Within DFT-HSE06, Pd₅Rh₂Fe₄ (No. 12) is found to have a calculated band gap of 0.00 eV.

AmGeF7 (P21) was studied in DFT-HSE06, where its calculated band gap equals 3.66 eV.

Within DFT-HSE06, Pb₂Mg₂RbCs₃ (No. 6) is found to have a calculated band gap of 0.32 eV.

Within DFT-r2SCAN, Cu₃Mg₄ (No. 191) is found to have a calculated band gap of 0.00 eV.

PaMnBa₂S₅ (No. 36) was studied in r2SCAN+rVV10, where its calculated band gap equals 0.34 eV.

Within DFT-HSE06, Li4Sc3InS8 (R-3m) is found to have a calculated band gap of 2.31 eV.

Within DFT-HSE06, GaCa₃As₃ (No. 64) is found to have a calculated band gap of 1.03 eV.

Sn₂Mn₃Se₂ (No. 166) was studied in DFT-HSE06, where its calculated band gap equals 0.00 eV.